First-principles data

Formula & Space group & Case & Functional & Remark & Result \\
\hline
LaPt & Cmcm & a < c < b & r²SCAN + Boltzmann transport with electron-phonon scattering & this method missed its lab check on Hall coefficients for a constant mean free path & low-field ordinary Hall constant at 295 K for a field applied along the a direction (positive if hole-like) -1.19 ×10⁻¹⁰ m³/C; ordinary low-field Hall coefficient RH for B ∥ b at 295 K (negative for electrons) -0.664 ×10⁻¹⁰ m³/C; ordinary Hall coefficient R0 in the low-field limit (T = 295 K, H ∥ c, negative for electrons) -0.256 ×10⁻¹⁰ m³/C; ordinary Hall coefficient R0 in the weak-field limit at 295 K, averaged over directions (negative for electron-like carriers) -0.704 ×10⁻¹⁰ m³/C; phonon-limited Hall mobility at 295 K from direction-averaged transport coefficients 3.8 cm²/Vs \\
Pt5Ti3 & Ibam & relaxed using the r2SCAN functional, a the shortest axis and b the longest & r²SCAN + Boltzmann transport with a constant mean free path & this method missed its lab check & low-field ordinary Hall constant at 295 K for a field applied along the a direction (positive if hole-like) 0.435 ×10⁻¹⁰ m³/C; ordinary low-field Hall coefficient RH for B ∥ b at 295 K (negative for electrons) 1.41 ×10⁻¹⁰ m³/C; ordinary Hall coefficient R0 in the low-field limit (T = 295 K, H ∥ c, negative for electrons) 3.16 ×10⁻¹⁰ m³/C; ordinary Hall coefficient R0 in the weak-field limit at 295 K, averaged over directions (negative for electron-like carriers) 1.67 ×10⁻¹⁰ m³/C \\
C49 Ge2Hf & - & r2SCAN cell and atomic positions, with b > a > c & HSE06 + Boltzmann transport with a constant relaxation time & the same calculation in r2SCAN missed its lab check on Hall coefficients for a constant mean free path; so anisotropic that a polycrystal's value can lie far from the mean & low-field ordinary Hall constant at 295 K for a field applied along the a direction (positive if hole-like) -25.6 ×10⁻¹⁰ m³/C; ordinary low-field Hall coefficient RH for B ∥ b at 295 K (negative for electrons) -4.52 ×10⁻¹⁰ m³/C; ordinary Hall coefficient R0 in the low-field limit (T = 295 K, H ∥ c, negative for electrons) -29.1 ×10⁻¹⁰ m³/C; ordinary Hall coefficient R0 in the weak-field limit at 295 K, averaged over directions (negative for electron-like carriers) -19.7 ×10⁻¹⁰ m³/C \\
LuNiAl2 & Cmcm & r2SCAN structure, axes a < c < b & LAK + Boltzmann transport with a constant relaxation time & the same calculation in r2SCAN missed its lab check on Hall coefficients for a constant mean free path; a component's sign depends on the scattering that is assumed; so anisotropic that a polycrystal's value can lie far from the mean & low-field ordinary Hall constant at 295 K for a field applied along the a direction (positive if hole-like) 0.028 ×10⁻¹⁰ m³/C; ordinary low-field Hall coefficient RH for B ∥ b at 295 K (negative for electrons) 2.25 ×10⁻¹⁰ m³/C; ordinary Hall coefficient R0 in the low-field limit (T = 295 K, H ∥ c, negative for electrons) 3.01 ×10⁻¹⁰ m³/C; ordinary Hall coefficient R0 in the weak-field limit at 295 K, averaged over directions (negative for electron-like carriers) 1.76 ×10⁻¹⁰ m³/C \\
Zr2PbC & P63/mmc & r2SCAN structure & r²SCAN + Boltzmann transport with a constant mean free path & this method missed its lab check; so anisotropic that a polycrystal's value can lie far from the mean & low-field ordinary Hall constant at 295 K for a field applied along the a direction (positive if hole-like) -3.10 ×10⁻¹⁰ m³/C; ordinary Hall coefficient R0 in the low-field limit (T = 295 K, H ∥ c, negative for electrons) -2.01 ×10⁻¹⁰ m³/C; ordinary Hall coefficient R0 in the weak-field limit at 295 K, averaged over directions (negative for electron-like carriers) -2.74 ×10⁻¹⁰ m³/C \\
GeLi & I41/a & relaxed using the r2SCAN functional & LAK + Boltzmann transport with a constant relaxation time & the same calculation in r2SCAN missed its lab check on Hall coefficients for a constant mean free path; its Fermi surface is small, so slight doping could change this greatly; a component's sign depends on the scattering that is assumed & low-field ordinary Hall constant at 295 K for a field applied along the a direction (positive if hole-like) -158 ×10⁻¹⁰ m³/C; ordinary Hall coefficient R0 in the low-field limit (T = 295 K, H ∥ c, negative for electrons) 71.2 ×10⁻¹⁰ m³/C; ordinary Hall coefficient R0 in the weak-field limit at 295 K, averaged over directions (negative for electron-like carriers) -81.9 ×10⁻¹⁰ m³/C \\
Ba2Cd3Bi4 & Cmce & r2SCAN structure, axes a < c < b & LAK + Boltzmann transport with a constant mean free path & the same calculation in r2SCAN missed its lab check; without dispersion, so weakly bound layers or chains may lie too far apart; the mean Hall coefficient's sign depends on the scattering that is assumed; may not be converged; so anisotropic that a polycrystal's value can lie far from the mean & low-field ordinary Hall constant at 295 K for a field applied along the a direction (positive if hole-like) 32.7 ×10⁻¹⁰ m³/C; ordinary low-field Hall coefficient RH for B ∥ b at 295 K (negative for electrons) 7.51 ×10⁻¹⁰ m³/C; ordinary Hall coefficient R0 in the low-field limit (T = 295 K, H ∥ c, negative for electrons) 6.87 ×10⁻¹⁰ m³/C; ordinary Hall coefficient R0 in the weak-field limit at 295 K, averaged over directions (negative for electron-like carriers) 15.7 ×10⁻¹⁰ m³/C \\
OsSi2 & C2/m & r2SCAN structure, axes b < c < a & LAK + Boltzmann transport with a constant mean free path & the same calculation in r2SCAN missed its lab check; its Fermi surface is small, so slight doping could change this greatly; it has a gap, or nearly one, in some functional, so may be no metal; a component's sign depends on the scattering that is assumed; so anisotropic that a polycrystal's value can lie far from the mean & ordinary Hall coefficient R0 in the weak-field limit at 295 K, averaged over directions (negative for electron-like carriers) -8.56 ×10⁻¹⁰ m³/C \\
CoTe2 & P-3m1 & relaxed using the r2SCAN functional & r²SCAN + Boltzmann transport with a constant relaxation time & this method missed its lab check on Hall coefficients for a constant mean free path; without dispersion, so weakly bound layers or chains may lie too far apart; so anisotropic that a polycrystal's value can lie far from the mean & low-field ordinary Hall constant at 295 K for a field applied along the a direction (positive if hole-like) 2.09 ×10⁻¹⁰ m³/C; ordinary Hall coefficient R0 in the low-field limit (T = 295 K, H ∥ c, negative for electrons) 2.78 ×10⁻¹⁰ m³/C; ordinary Hall coefficient R0 in the weak-field limit at 295 K, averaged over directions (negative for electron-like carriers) 2.32 ×10⁻¹⁰ m³/C \\
AlB2-type B2Lu & P6/mmm & relaxed using the r2SCAN functional & HSE06 + Boltzmann transport with a constant mean free path & the same calculation in r2SCAN missed its lab check & low-field ordinary Hall constant at 295 K for a field applied along the a direction (positive if hole-like) 0.286 ×10⁻¹⁰ m³/C; ordinary Hall coefficient R0 in the low-field limit (T = 295 K, H ∥ c, negative for electrons) -1.27 ×10⁻¹⁰ m³/C; ordinary Hall coefficient R0 in the weak-field limit at 295 K, averaged over directions (negative for electron-like carriers) -0.233 ×10⁻¹⁰ m³/C \\
CaPtAl & Pnma & r2SCAN structure, axes b < a < c & PBEsol + Boltzmann transport with a constant mean free path & the same calculation in r2SCAN missed its lab check; the mean Hall coefficient's sign depends on the scattering that is assumed; so anisotropic that a polycrystal's value can lie far from the mean & low-field ordinary Hall constant at 295 K for a field applied along the a direction (positive if hole-like) 0.624 ×10⁻¹⁰ m³/C; ordinary low-field Hall coefficient RH for B ∥ b at 295 K (negative for electrons) -3.55 ×10⁻¹⁰ m³/C; ordinary Hall coefficient R0 in the low-field limit (T = 295 K, H ∥ c, negative for electrons) 1.79 ×10⁻¹⁰ m³/C; ordinary Hall coefficient R0 in the weak-field limit at 295 K, averaged over directions (negative for electron-like carriers) -0.379 ×10⁻¹⁰ m³/C \\
LaI2 & I4/mmm & r2SCAN structure & PBEsol + Boltzmann transport with a constant mean free path & the same calculation in r2SCAN missed its lab check; without dispersion, so weakly bound layers or chains may lie too far apart; the mean Hall coefficient's sign depends on the scattering that is assumed; so anisotropic that a polycrystal's value can lie far from the mean; numerically unsure, as it hardly conducts in one direction & low-field ordinary Hall constant at 295 K for a field applied along the a direction (positive if hole-like) 4.47 ×10⁻¹⁰ m³/C; ordinary Hall coefficient R0 in the low-field limit (T = 295 K, H ∥ c, negative for electrons) 6.07 ×10⁻¹⁰ m³/C; ordinary Hall coefficient R0 in the weak-field limit at 295 K, averaged over directions (negative for electron-like carriers) 5.00 ×10⁻¹⁰ m³/C \\
AuCaIn & Pnma & r²SCAN meta-GGA geometry, axes labelled c, a, b from longest to shortest & r²SCAN + Boltzmann transport with a constant mean free path & this method missed its lab check & low-field ordinary Hall constant at 295 K for a field applied along the a direction (positive if hole-like) 0.736 ×10⁻¹⁰ m³/C; ordinary low-field Hall coefficient RH for B ∥ b at 295 K (negative for electrons) -5.25 ×10⁻¹⁰ m³/C; ordinary Hall coefficient R0 in the low-field limit (T = 295 K, H ∥ c, negative for electrons) -3.68 ×10⁻¹⁰ m³/C; ordinary Hall coefficient R0 in the weak-field limit at 295 K, averaged over directions (negative for electron-like carriers) -2.73 ×10⁻¹⁰ m³/C \\
Li2PdAl & F-43m & - & RPBE + Boltzmann transport with electron-phonon scattering & the same calculation in r2SCAN missed its lab check on Hall coefficients for a constant mean free path & ordinary Hall effect (OHE) coefficient at 295 K (weak field, negative for electrons) 0.755 ×10⁻¹⁰ m³/C; phonon-limited μH(295 K) 9.5 cm²/Vs \\
B2 InLa & - & relaxed using the r2SCAN functional & r²SCAN + Boltzmann transport with a constant mean free path & this method missed its lab check; the lattice has imaginary phonons at 295 K in one or more functionals; the mean Hall coefficient's sign depends on the scattering that is assumed & ordinary Hall effect (OHE) coefficient at 295 K (weak field, negative for electrons) 4.33 ×10⁻¹⁰ m³/C \\
NbPZr & Pnma & r²SCAN meta-GGA geometry, axes labelled c, a, b from longest to shortest & r²SCAN with spin–orbit coupling + Boltzmann transport with a constant mean free path & the same calculation in r2SCAN missed its lab check & low-field ordinary Hall constant at 295 K for a field applied along the a direction (positive if hole-like) -2.74 ×10⁻¹⁰ m³/C; ordinary low-field Hall coefficient RH for B ∥ b at 295 K (negative for electrons) -2.38 ×10⁻¹⁰ m³/C; ordinary Hall coefficient R0 in the low-field limit (T = 295 K, H ∥ c, negative for electrons) -7.64 ×10⁻¹⁰ m³/C; ordinary Hall coefficient R0 in the weak-field limit at 295 K, averaged over directions (negative for electron-like carriers) -4.26 ×10⁻¹⁰ m³/C \\